DFT results

Crystal & Space group & Theory & Result \\
\hline
Cs$_{2}$RbAgF$_{4}$ & Immm, No. 71 & vdW-DF3-opt2 & formation energy -2.36 eV per atom \\
Mg$_{3}$Cu$_{2}$Tl & P4/mmm, No. 123 & DFT (PBEsol) & density of states within about 0.2 eV of the Fermi level 0.284 states/eV per atom \\
MnCo$_{3}$Ga$_{4}$ & P4/mmm, No. 123 & SCAN+rVV10 & magnetic moment 0.59 μB per atom \\
TiWCu & P4/nmm, No. 129 & AM05 & formation energy -0.12 eV per atom \\